Calculated properties

- α-Cr2Ti, Ta-on-Ti substitution, 1 in 8: DFT (r2SCAN) lattice constant a 6.832 Å, mean distance from the doped site to its 16 nearest neighbours 2.870 Å, change in volume per atom 0.383 %
- In3AlAs2Sb2 (Amm2), Hg substituting for In (site 2 of 2), 1 in 12: DFT (r2SCAN) lattice constant a 4.343 Å, lattice constant b 8.840 Å, lattice constant c 12.56 Å, mean distance from the doped site to its 4 nearest neighbours 2.726 Å, change in volume per atom -0.288 %